Calculated properties

| compound | space group | system | functional | substitutional energy [eV] |
|---|---|---|---|---|
| orthorhombic Ti3Nb13 | Amm2 | tin incorporated on the niobium sublattice (site 3 of 7), 1-in-26 replacement | PET-OMat-S (machine-learned potential) | -0.7 |